Relaxed structures from a DFT study of Co substituting for Al at the Σ3 (111)[1-10] symmetric tilt grain boundary in CsCl-type IrAl

They can include metastable forms and reference structures, such as a clean host or a free molecule. Learned potentials proposed many of the starting structures, and made any amorphous part.

A periodic cell (Al63CoIr64, net moment 2.3 μB), relaxed in r2SCAN with the first 20 atoms held:
128
Lattice="8.4672 0 0 4.2336 7.3328 0 0 0 28.9184" pbc="T T T"
Al 3.175 0.611 0
Al 7.409 0.611 0
Al 5.292 4.277 0
Al 9.526 4.277 0
Ir 3.175 3.055 1.289
Ir 7.409 3.055 1.289
Ir 5.292 6.722 1.289
Ir 9.526 6.722 1.289
Al 1.058 1.833 1.959
Al 5.292 1.833 1.959
Al 3.175 5.5 1.959
Al 7.409 5.5 1.959
Al 1.058 1.833 26.959
Al 5.292 1.833 26.959
Al 3.175 5.5 26.959
Al 7.409 5.5 26.959
Ir 3.175 3.055 27.63
Ir 7.409 3.055 27.63
Ir 5.292 6.722 27.63
Ir 9.526 6.722 27.63
Ir 3.175 0.611 2.972
Ir 7.409 0.611 2.972
Ir 5.292 4.278 2.972
Ir 9.526 4.278 2.972
Al 3.176 3.056 3.788
Al 7.41 3.056 3.787
Al 5.293 6.722 3.787
Al 9.527 6.722 3.787
Ir 1.059 1.834 4.666
Ir 5.293 1.834 4.666
Ir 3.176 5.5 4.666
Ir 7.41 5.5 4.666
Al 3.177 0.612 5.496
Al 7.41 0.612 5.495
Al 5.293 4.278 5.495
Al 9.527 4.278 5.496
Ir 3.177 3.057 6.383
Ir 7.411 3.056 6.382
Ir 5.293 6.723 6.382
Ir 9.528 6.723 6.382
Al 1.061 1.835 7.237
Al 5.294 1.835 7.238
Al 3.177 5.501 7.238
Al 7.411 5.501 7.236
Ir 3.178 0.613 8.088
Ir 7.412 0.613 8.089
Ir 5.294 4.279 8.088
Ir 9.528 4.279 8.088
Al 3.178 3.058 8.98
Al 7.412 3.058 8.977
Al 5.295 6.724 8.977
Al 9.529 6.724 8.976
Ir 1.064 1.837 9.806
Ir 5.293 1.837 9.807
Ir 3.179 5.5 9.807
Ir 7.413 5.502 9.804
Al 3.179 0.611 10.684
Al 7.413 0.614 10.678
Al 5.298 4.281 10.683
Al 9.527 4.281 10.684
Ir 3.18 3.059 11.51
Ir 7.413 3.061 11.495
Ir 5.298 6.723 11.495
Ir 9.529 6.724 11.493
Al 1.069 1.84 12.517
Al 5.284 1.842 12.531
Al 3.179 5.488 12.531
Al 7.418 5.505 12.522
Ir 3.177 0.607 13.187
Ir 7.413 0.614 13.157
Ir 5.309 4.288 13.185
Ir 9.523 4.282 13.187
Al 7.415 3.023 14.459
Co 3.2 3.07 14.46
Al 5.267 6.743 14.46
Al 9.564 6.744 14.459
Ir 3.177 0.607 15.732
Ir 5.309 4.287 15.734
Ir 9.523 4.281 15.732
Ir 7.413 0.613 15.762
Al 1.069 1.84 16.401
Al 5.284 1.842 16.388
Al 3.179 5.488 16.388
Al 7.418 5.505 16.397
Ir 3.18 3.058 17.409
Ir 7.413 3.061 17.424
Ir 5.298 6.723 17.424
Ir 9.529 6.724 17.425
Al 3.179 0.611 18.235
Al 7.413 0.613 18.24
Al 5.297 4.281 18.236
Al 9.527 4.281 18.235
Ir 1.064 1.837 19.113
Ir 5.293 1.836 19.111
Ir 3.179 5.499 19.111
Ir 7.412 5.502 19.114
Al 3.178 3.057 19.939
Al 7.412 3.058 19.942
Al 5.295 6.723 19.942
Al 9.528 6.723 19.943
Ir 3.178 0.613 20.831
Ir 7.411 0.613 20.829
Ir 5.294 4.279 20.831
Ir 9.528 4.279 20.831
Al 1.061 1.835 21.682
Al 5.294 1.835 21.681
Al 3.177 5.5 21.681
Al 7.411 5.501 21.682
Ir 3.177 3.056 22.536
Ir 7.41 3.056 22.537
Ir 5.293 6.723 22.537
Ir 9.528 6.723 22.537
Al 3.177 0.612 23.423
Al 7.41 0.612 23.423
Al 5.293 4.278 23.423
Al 9.527 4.278 23.423
Ir 1.059 1.834 24.253
Ir 5.293 1.834 24.253
Ir 3.176 5.5 24.253
Ir 7.41 5.5 24.253
Al 3.176 3.056 25.131
Al 7.41 3.056 25.131
Al 5.293 6.722 25.131
Al 9.526 6.722 25.132
Ir 3.175 0.611 25.946
Ir 7.409 0.611 25.947
Ir 5.292 4.278 25.947
Ir 9.526 4.277 25.947

A periodic cell (Al63CoIr64, net moment 2.1 μB), relaxed in r2SCAN with the first 20 atoms held:
128
Lattice="8.4672 0 0 4.2336 7.3328 0 0 0 28.9184" pbc="T T T"
Al 3.175 0.611 0
Al 7.409 0.611 0
Al 5.292 4.277 0
Al 9.526 4.277 0
Ir 3.175 3.055 1.289
Ir 7.409 3.055 1.289
Ir 5.292 6.722 1.289
Ir 9.526 6.722 1.289
Al 1.058 1.833 1.959
Al 5.292 1.833 1.959
Al 3.175 5.5 1.959
Al 7.409 5.5 1.959
Al 1.058 1.833 26.959
Al 5.292 1.833 26.959
Al 3.175 5.5 26.959
Al 7.409 5.5 26.959
Ir 3.175 3.055 27.63
Ir 7.409 3.055 27.63
Ir 5.292 6.722 27.63
Ir 9.526 6.722 27.63
Ir 3.175 0.612 2.969
Ir 7.41 0.612 2.969
Ir 5.292 4.278 2.969
Ir 9.526 4.277 2.969
Al 3.175 3.055 3.788
Al 7.41 3.055 3.788
Al 5.293 6.723 3.788
Al 9.526 6.722 3.785
Ir 1.059 1.834 4.667
Ir 5.293 1.835 4.659
Ir 3.177 5.499 4.659
Ir 7.409 5.499 4.659
Al 3.175 0.612 5.493
Al 7.411 0.612 5.494
Al 5.293 4.278 5.497
Al 9.527 4.277 5.493
Ir 3.175 3.055 6.378
Ir 7.411 3.055 6.378
Ir 5.293 6.724 6.378
Ir 9.527 6.722 6.367
Al 5.294 1.836 7.229
Al 3.179 5.499 7.229
Al 7.408 5.499 7.229
Al 1.06 1.834 7.259
Ir 3.182 0.609 8.075
Ir 7.405 0.609 8.075
Ir 5.294 4.278 8.087
Ir 9.527 4.284 8.075
Al 3.174 3.054 8.984
Al 7.414 3.054 8.985
Al 5.294 6.727 8.985
Al 9.528 6.723 8.963
Ir 1.061 1.834 9.796
Ir 5.294 1.828 9.788
Ir 7.417 5.504 9.788
Ir 11.639 5.504 9.788
Al 3.15 0.628 10.677
Al 7.439 0.628 10.677
Al 9.528 4.246 10.677
Al 5.295 4.279 10.687
Ir 3.17 3.052 11.502
Ir 7.42 3.052 11.502
Ir 5.294 6.733 11.502
Ir 9.528 6.723 11.47
Al 5.294 1.83 12.453
Al 7.415 5.503 12.453
Al 11.641 5.502 12.453
Ir 3.196 0.601 13.156
Ir 7.391 0.6 13.156
Ir 5.295 4.279 13.164
Ir 9.528 4.3 13.155
Co 1.062 1.835 13.923
Al 9.532 6.725 14.32
Al 3.282 3.117 14.44
Al 7.316 3.12 14.44
Al 5.302 6.609 14.439
Ir 3.148 0.633 15.719
Ir 7.447 0.633 15.718
Ir 9.531 4.244 15.719
Ir 5.297 4.281 15.784
Al 5.297 1.822 16.402
Al 7.425 5.509 16.402
Al 11.634 5.51 16.402
Al 1.063 1.836 16.492
Ir 3.18 3.059 17.433
Ir 7.412 3.059 17.433
Ir 5.297 6.723 17.433
Ir 9.53 6.724 17.382
Al 3.18 0.613 18.228
Al 7.411 0.613 18.228
Al 9.529 4.281 18.228
Al 5.296 4.28 18.258
Ir 1.062 1.835 19.128
Ir 5.296 1.829 19.112
Ir 7.418 5.505 19.112
Ir 11.64 5.505 19.112
Al 3.178 3.057 19.948
Al 7.412 3.057 19.948
Al 5.295 6.724 19.948
Al 9.529 6.724 19.932
Ir 3.179 0.612 20.831
Ir 7.41 0.612 20.831
Ir 5.295 4.279 20.833
Ir 9.528 4.28 20.831
Al 1.061 1.835 21.691
Al 5.294 1.832 21.684
Al 7.413 5.502 21.684
Al 11.643 5.502 21.684
Ir 3.178 3.057 22.538
Ir 7.41 3.057 22.538
Ir 5.294 6.722 22.538
Ir 9.528 6.723 22.536
Al 3.177 0.612 23.424
Al 7.41 0.612 23.424
Al 5.294 4.279 23.427
Al 9.527 4.279 23.424
Ir 1.06 1.834 24.255
Ir 5.293 1.834 24.254
Ir 3.176 5.5 24.254
Ir 7.41 5.5 24.254
Al 3.176 3.056 25.133
Al 7.41 3.056 25.133
Al 5.293 6.722 25.133
Al 9.527 6.722 25.131
Ir 3.175 0.611 25.947
Ir 7.409 0.611 25.947
Ir 5.292 4.278 25.948
Ir 9.526 4.278 25.947

A periodic cell (Al63CoIr64, net moment 2.4 μB), relaxed in r2SCAN with the first 20 atoms held:
128
Lattice="8.4672 0 0 4.2336 7.3328 0 0 0 28.9184" pbc="T T T"
Al 3.175 0.611 0
Al 7.409 0.611 0
Al 5.292 4.277 0
Al 9.526 4.277 0
Ir 3.175 3.055 1.289
Ir 7.409 3.055 1.289
Ir 5.292 6.722 1.289
Ir 9.526 6.722 1.289
Al 1.058 1.833 1.959
Al 5.292 1.833 1.959
Al 3.175 5.5 1.959
Al 7.409 5.5 1.959
Al 1.058 1.833 26.959
Al 5.292 1.833 26.959
Al 3.175 5.5 26.959
Al 7.409 5.5 26.959
Ir 3.175 3.055 27.63
Ir 7.409 3.055 27.63
Ir 5.292 6.722 27.63
Ir 9.526 6.722 27.63
Ir 3.175 0.611 2.971
Ir 7.409 0.611 2.971
Ir 5.292 4.278 2.971
Ir 9.526 4.277 2.971
Al 3.176 3.056 3.787
Al 7.41 3.056 3.787
Al 5.293 6.723 3.787
Al 9.527 6.722 3.787
Ir 1.059 1.834 4.665
Ir 5.293 1.834 4.663
Ir 3.176 5.5 4.663
Ir 7.41 5.5 4.663
Al 3.177 0.612 5.495
Al 7.411 0.612 5.495
Al 5.294 4.278 5.495
Al 9.527 4.278 5.495
Ir 3.177 3.056 6.38
Ir 7.412 3.056 6.38
Ir 5.294 6.724 6.38
Ir 9.528 6.723 6.377
Al 1.061 1.835 7.244
Al 5.295 1.835 7.233
Al 3.178 5.501 7.233
Al 7.411 5.501 7.233
Ir 3.181 0.611 8.083
Ir 7.409 0.611 8.083
Ir 5.295 4.279 8.086
Ir 9.528 4.282 8.083
Al 3.177 3.056 8.979
Al 7.414 3.056 8.979
Al 5.295 6.726 8.979
Al 9.529 6.724 8.974
Ir 1.062 1.835 9.802
Ir 5.296 1.833 9.798
Ir 3.177 5.503 9.798
Ir 7.414 5.503 9.799
Al 3.163 0.623 10.682
Al 7.429 0.622 10.682
Al 5.296 4.28 10.678
Al 9.53 4.261 10.682
Ir 3.185 3.061 11.505
Ir 7.409 3.06 11.504
Ir 5.296 6.719 11.504
Ir 9.53 6.724 11.487
Al 5.296 1.835 12.491
Al 3.179 5.502 12.491
Al 7.415 5.503 12.492
Co 1.064 1.836 12.569
Ir 3.203 0.602 13.172
Ir 7.39 0.6 13.172
Ir 5.299 4.281 13.176
Ir 9.532 4.306 13.172
Al 3.162 3.048 14.409
Al 7.444 3.047 14.41
Al 9.535 6.727 14.438
Al 5.302 6.757 14.41
Ir 3.178 0.616 15.74
Ir 7.417 0.616 15.74
Ir 5.298 4.281 15.736
Ir 9.531 4.278 15.741
Al 1.063 1.836 16.414
Al 5.296 1.84 16.407
Al 3.183 5.5 16.407
Al 7.41 5.501 16.407
Ir 3.179 3.058 17.425
Ir 7.413 3.058 17.424
Ir 5.296 6.725 17.424
Ir 9.53 6.725 17.419
Al 3.179 0.613 18.238
Al 7.412 0.613 18.238
Al 5.295 4.28 18.235
Al 9.529 4.28 18.238
Ir 1.062 1.835 19.117
Ir 5.295 1.835 19.114
Ir 3.178 5.502 19.114
Ir 7.412 5.502 19.114
Al 3.178 3.057 19.944
Al 7.412 3.057 19.943
Al 5.295 6.724 19.943
Al 9.529 6.724 19.943
Ir 3.178 0.613 20.832
Ir 7.411 0.613 20.832
Ir 5.295 4.279 20.831
Ir 9.528 4.279 20.832
Al 1.061 1.835 21.684
Al 5.294 1.835 21.684
Al 3.177 5.501 21.684
Al 7.411 5.501 21.684
Ir 3.177 3.057 22.538
Ir 7.41 3.057 22.537
Ir 5.294 6.723 22.537
Ir 9.527 6.723 22.538
Al 3.177 0.612 23.424
Al 7.41 0.612 23.424
Al 5.293 4.279 23.424
Al 9.527 4.279 23.424
Ir 1.059 1.834 24.254
Ir 5.293 1.834 24.254
Ir 3.176 5.5 24.254
Ir 7.41 5.5 24.254
Al 3.176 3.056 25.132
Al 7.41 3.056 25.132
Al 5.293 6.722 25.132
Al 9.526 6.722 25.132
Ir 3.175 0.611 25.947
Ir 7.409 0.611 25.947
Ir 5.292 4.278 25.947
Ir 9.526 4.278 25.947

A slab (Al63CoIr64, net moment 2.6 μB), relaxed in r2SCAN with the first 20 atoms held:
128
Lattice="8.4672 0 0 4.2336 7.3328 0 0 0 40.12" pbc="T T F"
Al 5.289 1.839 17.598
Al 9.523 1.839 17.598
Al 7.406 5.506 17.598
Al 11.639 5.506 17.598
Ir 3.172 3.061 18.259
Ir 7.406 3.061 18.259
Ir 5.289 6.728 18.259
Ir 9.523 6.728 18.259
Al 3.172 0.617 19.563
Al 7.406 0.617 19.563
Al 5.289 4.283 19.563
Al 9.523 4.283 19.563
Ir 3.172 3.061 20.841
Ir 7.406 3.061 20.841
Ir 5.289 6.728 20.841
Ir 9.523 6.728 20.841
Al 5.289 1.839 21.519
Al 9.523 1.839 21.519
Al 7.406 5.506 21.519
Al 11.639 5.506 21.519
Ir 3.172 0.62 6.493
Ir 7.406 0.62 6.493
Ir 5.289 4.286 6.493
Ir 9.523 4.286 6.493
Al 5.289 1.84 7.069
Al 9.523 1.84 7.069
Al 7.406 5.507 7.069
Al 11.64 5.507 7.069
Ir 3.172 3.062 8.054
Ir 7.406 3.062 8.054
Ir 5.289 6.729 8.054
Ir 9.523 6.729 8.054
Al 3.172 0.618 8.881
Al 7.406 0.618 8.881
Al 5.289 4.284 8.881
Al 9.523 4.284 8.881
Ir 5.289 1.84 9.761
Ir 9.523 1.84 9.761
Ir 7.406 5.507 9.761
Ir 11.64 5.507 9.761
Al 3.172 3.062 10.567
Al 7.406 3.062 10.567
Al 5.289 6.728 10.567
Al 9.523 6.728 10.567
Ir 3.172 0.617 11.479
Ir 7.406 0.617 11.479
Ir 5.289 4.284 11.479
Ir 9.523 4.284 11.479
Al 5.289 1.839 12.321
Al 9.523 1.839 12.321
Al 7.406 5.506 12.321
Al 11.64 5.506 12.321
Ir 3.172 3.061 13.175
Ir 7.406 3.061 13.175
Ir 5.289 6.728 13.175
Ir 9.523 6.728 13.175
Al 3.172 0.617 14.061
Al 7.406 0.617 14.061
Al 5.289 4.284 14.061
Al 9.523 4.284 14.06
Ir 5.289 1.839 14.89
Ir 9.523 1.839 14.89
Ir 7.406 5.506 14.89
Ir 11.64 5.506 14.89
Al 3.172 3.062 15.764
Al 7.406 3.062 15.764
Al 5.289 6.728 15.764
Al 9.523 6.728 15.764
Ir 3.172 0.618 16.581
Ir 7.406 0.618 16.581
Ir 5.289 4.284 16.582
Ir 9.523 4.284 16.581
Ir 3.172 0.617 22.522
Ir 7.406 0.617 22.522
Ir 5.289 4.283 22.522
Ir 9.523 4.283 22.521
Al 3.172 3.059 23.339
Al 7.406 3.059 23.339
Al 5.289 6.727 23.338
Al 9.523 6.726 23.339
Ir 5.289 1.838 24.213
Ir 9.523 1.838 24.217
Ir 7.405 5.504 24.213
Ir 11.64 5.504 24.213
Al 3.172 0.615 25.047
Al 7.406 0.615 25.047
Al 5.289 4.281 25.048
Al 9.523 4.281 25.047
Ir 3.171 3.058 25.925
Ir 7.407 3.058 25.925
Ir 5.289 6.726 25.925
Ir 9.523 6.725 25.924
Al 5.289 1.837 26.79
Al 9.523 1.837 26.807
Al 7.405 5.503 26.79
Al 11.64 5.503 26.79
Ir 3.175 0.612 27.63
Ir 7.403 0.612 27.63
Ir 5.289 4.28 27.635
Ir 9.523 4.283 27.63
Al 3.171 3.057 28.508
Al 7.407 3.057 28.507
Al 5.289 6.726 28.508
Al 9.523 6.724 28.514
Ir 5.289 1.83 29.346
Ir 7.41 5.504 29.346
Ir 11.635 5.504 29.346
Ir 9.523 1.835 29.355
Al 3.164 0.618 30.25
Al 7.414 0.618 30.25
Al 5.289 4.28 30.256
Al 9.523 4.27 30.251
Ir 3.17 3.056 31.013
Ir 7.408 3.056 31.013
Ir 5.289 6.727 31.014
Ir 9.523 6.723 31.029
Al 5.289 1.83 32.147
Al 7.41 5.504 32.146
Al 11.635 5.504 32.146
Co 9.523 1.836 32.243
Ir 3.171 0.614 32.727
Ir 7.407 0.614 32.727
Ir 5.289 4.28 32.739
Ir 9.523 4.279 32.728
Al 3.191 3.066 33.591
Al 7.388 3.066 33.591
Al 5.289 6.701 33.591
Al 9.523 6.726 33.606

A slab (Al63CoIr64, net moment 1.8 μB), relaxed in r2SCAN with the first 20 atoms held:
128
Lattice="8.4672 0 0 4.2336 7.3328 0 0 0 40.12" pbc="T T F"
Al 5.289 1.839 17.598
Al 9.523 1.839 17.598
Al 7.406 5.506 17.598
Al 11.639 5.506 17.598
Ir 3.172 3.061 18.259
Ir 7.406 3.061 18.259
Ir 5.289 6.728 18.259
Ir 9.523 6.728 18.259
Al 3.172 0.617 19.563
Al 7.406 0.617 19.563
Al 5.289 4.283 19.563
Al 9.523 4.283 19.563
Ir 3.172 3.061 20.841
Ir 7.406 3.061 20.841
Ir 5.289 6.728 20.841
Ir 9.523 6.728 20.841
Al 5.289 1.839 21.519
Al 9.523 1.839 21.519
Al 7.406 5.506 21.519
Al 11.639 5.506 21.519
Co 3.175 3.058 5.584
Ir 7.406 0.618 6.48
Ir 3.173 0.697 6.473
Ir 5.221 4.244 6.475
Ir 9.594 4.242 6.473
Al 5.311 1.826 7.043
Al 9.501 1.826 7.043
Al 7.408 5.504 6.991
Al 11.641 5.53 7.045
Ir 7.407 3.086 8.03
Ir 5.313 6.714 8.03
Ir 9.5 6.714 8.03
Ir 3.173 3.06 8.129
Al 3.173 0.606 8.883
Al 7.407 0.616 8.868
Al 5.299 4.288 8.884
Al 9.514 4.288 8.882
Ir 5.284 1.842 9.755
Ir 9.529 1.842 9.755
Ir 3.173 5.498 9.755
Ir 7.407 5.505 9.758
Al 3.173 3.06 10.624
Al 7.407 3.058 10.553
Al 5.287 6.729 10.553
Al 9.526 6.729 10.552
Ir 3.173 0.611 11.48
Ir 7.407 0.617 11.467
Ir 5.295 4.286 11.481
Ir 9.519 4.285 11.48
Al 5.293 1.837 12.318
Al 9.521 1.837 12.318
Al 7.407 5.505 12.319
Al 11.64 5.508 12.318
Ir 3.173 3.061 13.186
Ir 7.407 3.059 13.173
Ir 5.288 6.728 13.173
Ir 9.525 6.728 13.173
Al 3.173 0.615 14.061
Al 7.407 0.617 14.057
Al 5.292 4.284 14.062
Al 9.522 4.284 14.061
Ir 5.29 1.839 14.89
Ir 9.523 1.839 14.89
Ir 7.407 5.506 14.89
Ir 11.64 5.506 14.89
Al 3.173 3.062 15.768
Al 7.406 3.061 15.763
Al 5.289 6.728 15.762
Al 9.524 6.728 15.762
Ir 3.173 0.617 16.581
Ir 7.406 0.618 16.58
Ir 5.29 4.285 16.582
Ir 9.522 4.285 16.582
Ir 3.172 0.617 22.524
Ir 7.406 0.617 22.523
Ir 5.289 4.283 22.524
Ir 9.523 4.283 22.524
Al 3.172 3.06 23.344
Al 7.406 3.06 23.338
Al 5.289 6.726 23.338
Al 9.523 6.726 23.338
Ir 5.289 1.838 24.217
Ir 9.522 1.838 24.217
Ir 7.406 5.504 24.218
Ir 11.639 5.505 24.216
Al 3.172 0.618 25.048
Al 7.406 0.615 25.049
Al 5.286 4.28 25.048
Al 9.525 4.28 25.048
Ir 3.172 3.059 25.937
Ir 7.406 3.06 25.926
Ir 5.291 6.724 25.926
Ir 9.521 6.724 25.926
Al 5.287 1.837 26.791
Al 9.524 1.837 26.791
Al 7.406 5.502 26.797
Al 11.639 5.5 26.791
Ir 3.172 0.619 27.636
Ir 7.406 0.613 27.634
Ir 5.284 4.277 27.636
Ir 9.528 4.277 27.636
Al 7.406 3.06 28.5
Al 5.292 6.722 28.5
Al 9.52 6.722 28.5
Al 3.172 3.057 28.572
Ir 5.297 1.829 29.353
Ir 9.515 1.829 29.353
Ir 7.406 5.502 29.365
Ir 11.639 5.511 29.353
Al 3.172 0.618 30.243
Al 5.284 4.277 30.243
Al 9.527 4.277 30.243
Al 7.406 0.613 30.275
Ir 7.406 3.034 31.008
Ir 5.27 6.735 31.01
Ir 9.542 6.735 31.01
Ir 3.172 3.057 31.101
Al 1.081 1.851 32.13
Al 5.263 1.851 32.129
Al 3.172 5.471 32.131
Al 7.406 5.503 32.13
Ir 3.172 0.564 32.698
Ir 5.334 4.306 32.697
Ir 9.477 4.306 32.697
Ir 7.406 0.613 32.792
Al 7.406 3.062 33.577
Al 5.293 6.719 33.579
Al 9.518 6.719 33.579

A slab (Al63CoIr64, net moment 2.9 μB), relaxed in r2SCAN with the first 20 atoms held:
128
Lattice="8.4672 0 0 4.2336 7.3328 0 0 0 40.12" pbc="T T F"
Al 5.289 1.839 17.598
Al 9.523 1.839 17.598
Al 7.406 5.506 17.598
Al 11.639 5.506 17.598
Ir 3.172 3.061 18.259
Ir 7.406 3.061 18.259
Ir 5.289 6.728 18.259
Ir 9.523 6.728 18.259
Al 3.172 0.617 19.563
Al 7.406 0.617 19.563
Al 5.289 4.283 19.563
Al 9.523 4.283 19.563
Ir 3.172 3.061 20.841
Ir 7.406 3.061 20.841
Ir 5.289 6.728 20.841
Ir 9.523 6.728 20.841
Al 5.289 1.839 21.519
Al 9.523 1.839 21.519
Al 7.406 5.506 21.519
Al 11.639 5.506 21.519
Ir 3.106 0.656 6.523
Ir 7.466 0.657 6.523
Ir 9.519 4.212 6.524
Ir 5.285 4.287 6.484
Co 9.52 1.84 6.955
Al 5.286 1.834 7.072
Al 7.41 5.513 7.073
Al 11.628 5.513 7.072
Ir 9.519 6.732 8.015
Ir 3.177 3.069 8.064
Ir 7.395 3.069 8.065
Ir 5.286 6.722 8.063
Al 3.166 0.622 8.897
Al 7.405 0.622 8.897
Al 5.286 4.287 8.873
Al 9.52 4.285 8.897
Ir 5.286 1.845 9.766
Ir 9.52 1.843 9.768
Ir 7.401 5.508 9.766
Ir 11.639 5.508 9.766
Al 9.52 6.731 10.545
Al 3.167 3.063 10.569
Al 7.405 3.063 10.569
Al 5.286 6.734 10.569
Ir 3.175 0.618 11.484
Ir 7.398 0.618 11.484
Ir 5.287 4.287 11.482
Ir 9.52 4.293 11.484
Al 5.287 1.843 12.322
Al 9.52 1.842 12.311
Al 7.403 5.508 12.322
Al 11.638 5.508 12.322
Ir 3.169 3.063 13.178
Ir 7.406 3.063 13.178
Ir 5.287 6.733 13.177
Ir 9.521 6.731 13.177
Al 3.171 0.62 14.062
Al 7.404 0.62 14.062
Al 5.287 4.286 14.06
Al 9.521 4.287 14.062
Ir 5.288 1.843 14.892
Ir 9.521 1.842 14.891
Ir 7.404 5.508 14.892
Ir 11.638 5.508 14.892
Al 3.171 3.063 15.763
Al 7.405 3.063 15.763
Al 5.288 6.73 15.763
Al 9.522 6.73 15.762
Ir 3.172 0.619 16.584
Ir 7.405 0.619 16.584
Ir 5.288 4.286 16.583
Ir 9.522 4.286 16.584
Ir 3.172 0.616 22.522
Ir 7.406 0.617 22.522
Ir 5.289 4.283 22.521
Ir 9.523 4.283 22.521
Al 3.172 3.059 23.339
Al 7.406 3.059 23.339
Al 5.289 6.725 23.339
Al 9.523 6.725 23.339
Ir 5.289 1.837 24.214
Ir 9.523 1.837 24.214
Ir 7.406 5.503 24.214
Ir 11.639 5.503 24.214
Al 3.172 0.614 25.048
Al 7.406 0.614 25.048
Al 5.289 4.28 25.048
Al 9.523 4.28 25.048
Ir 3.172 3.057 25.925
Ir 7.406 3.057 25.925
Ir 5.289 6.724 25.925
Ir 9.523 6.724 25.925
Al 5.289 1.835 26.792
Al 9.523 1.835 26.792
Al 7.406 5.501 26.792
Al 11.639 5.501 26.792
Ir 3.172 0.611 27.633
Ir 7.406 0.611 27.632
Ir 5.289 4.278 27.632
Ir 9.523 4.278 27.632
Al 3.172 3.055 28.51
Al 7.406 3.055 28.51
Al 5.289 6.722 28.51
Al 9.523 6.722 28.51
Ir 5.289 1.832 29.347
Ir 9.523 1.832 29.347
Ir 7.406 5.498 29.347
Ir 11.639 5.498 29.347
Al 3.172 0.61 30.261
Al 7.406 0.61 30.26
Al 5.289 4.277 30.26
Al 9.523 4.277 30.26
Ir 3.172 3.054 31.018
Ir 7.406 3.054 31.018
Ir 5.289 6.72 31.019
Ir 9.523 6.72 31.018
Al 5.289 1.833 32.157
Al 9.523 1.833 32.16
Al 7.406 5.499 32.159
Al 11.639 5.5 32.159
Ir 3.173 0.611 32.749
Ir 7.405 0.612 32.749
Ir 5.289 4.278 32.749
Ir 9.523 4.278 32.749
Al 3.172 3.052 33.624
Al 7.406 3.052 33.625
Al 5.289 6.719 33.624
Al 9.523 6.718 33.625

A slab (Al63CoIr64, net moment 2.9 μB), relaxed in r2SCAN with the first 20 atoms held:
128
Lattice="8.4672 0 0 4.2336 7.3328 0 0 0 40.12" pbc="T T F"
Al 5.289 1.839 17.598
Al 9.523 1.839 17.598
Al 7.406 5.506 17.598
Al 11.639 5.506 17.598
Ir 3.172 3.061 18.259
Ir 7.406 3.061 18.259
Ir 5.289 6.728 18.259
Ir 9.523 6.728 18.259
Al 3.172 0.617 19.563
Al 7.406 0.617 19.563
Al 5.289 4.283 19.563
Al 9.523 4.283 19.563
Ir 3.172 3.061 20.841
Ir 7.406 3.061 20.841
Ir 5.289 6.728 20.841
Ir 9.523 6.728 20.841
Al 5.289 1.839 21.519
Al 9.523 1.839 21.519
Al 7.406 5.506 21.519
Al 11.639 5.506 21.519
Ir 3.172 0.621 6.493
Ir 7.406 0.621 6.493
Ir 5.289 4.288 6.493
Ir 9.523 4.288 6.493
Al 5.289 1.842 7.069
Al 9.523 1.842 7.069
Al 7.406 5.509 7.069
Al 11.639 5.508 7.069
Ir 3.172 3.064 8.054
Ir 7.406 3.064 8.054
Ir 5.289 6.73 8.054
Ir 9.523 6.731 8.054
Al 3.172 0.619 8.881
Al 7.406 0.619 8.881
Al 5.289 4.285 8.881
Al 9.523 4.286 8.881
Ir 5.289 1.842 9.761
Ir 9.523 1.842 9.761
Ir 7.406 5.508 9.761
Ir 11.64 5.508 9.761
Al 3.172 3.063 10.567
Al 7.406 3.063 10.567
Al 5.289 6.729 10.567
Al 9.523 6.729 10.567
Ir 3.172 0.619 11.479
Ir 7.406 0.619 11.479
Ir 5.289 4.285 11.479
Ir 9.523 4.285 11.479
Al 5.289 1.84 12.321
Al 9.523 1.84 12.321
Al 7.406 5.507 12.321
Al 11.64 5.507 12.321
Ir 3.172 3.063 13.176
Ir 7.406 3.063 13.176
Ir 5.289 6.729 13.175
Ir 9.523 6.729 13.175
Al 3.172 0.618 14.061
Al 7.406 0.618 14.061
Al 5.289 4.285 14.061
Al 9.523 4.285 14.061
Ir 5.289 1.84 14.89
Ir 9.523 1.84 14.89
Ir 7.406 5.507 14.89
Ir 11.64 5.507 14.89
Al 3.172 3.062 15.764
Al 7.406 3.062 15.764
Al 5.289 6.728 15.764
Al 9.523 6.728 15.764
Ir 3.172 0.618 16.581
Ir 7.406 0.619 16.581
Ir 5.289 4.285 16.582
Ir 9.523 4.285 16.582
Ir 3.173 0.617 22.522
Ir 7.406 0.617 22.522
Ir 5.289 4.284 22.522
Ir 9.523 4.284 22.522
Al 3.173 3.06 23.34
Al 7.406 3.06 23.338
Al 5.289 6.727 23.338
Al 9.523 6.727 23.338
Ir 5.29 1.839 24.215
Ir 9.523 1.839 24.215
Ir 7.406 5.505 24.216
Ir 11.64 5.505 24.215
Al 3.173 0.617 25.047
Al 7.406 0.616 25.049
Al 5.289 4.282 25.047
Al 9.524 4.282 25.048
Ir 3.173 3.06 25.929
Ir 7.406 3.06 25.926
Ir 5.29 6.726 25.925
Ir 9.523 6.726 25.926
Al 5.289 1.838 26.791
Al 9.523 1.838 26.791
Al 7.406 5.504 26.795
Al 11.64 5.503 26.791
Ir 3.173 0.618 27.633
Ir 7.406 0.615 27.636
Ir 5.287 4.28 27.634
Ir 9.525 4.28 27.634
Al 3.173 3.059 28.528
Al 7.406 3.06 28.507
Al 5.29 6.725 28.507
Al 9.523 6.725 28.507
Ir 5.295 1.833 29.351
Ir 9.518 1.833 29.351
Ir 7.406 5.503 29.353
Ir 11.64 5.511 29.351
Al 3.173 0.616 30.251
Al 7.407 0.615 30.273
Al 5.289 4.281 30.25
Al 9.524 4.281 30.25
Ir 3.173 3.059 31.026
Ir 7.407 3.06 31.016
Ir 5.291 6.725 31.018
Ir 9.522 6.725 31.018
Al 5.291 1.837 32.135
Al 9.522 1.838 32.135
Al 11.64 5.506 32.137
Al 7.407 5.505 32.18
Ir 3.173 0.624 32.733
Ir 5.285 4.28 32.733
Ir 9.528 4.28 32.733
Ir 7.407 0.617 32.773
Al 7.407 3.063 33.605
Al 5.294 6.723 33.606
Al 9.519 6.723 33.606
Co 3.174 3.06 33.668
